Computed values

HSE06 predicts that orthorhombic GaIn5As3Sb3 [No. 25] (uniaxial [100] strain of +2.4%) has a theoretical band gap of 0.23 eV.
r2SCAN gives a sheet of SnS (remark: doubtful: it relaxed to a cell whose proportions differ from the given one's by over 8%) a theoretical band gap of 1.90 eV.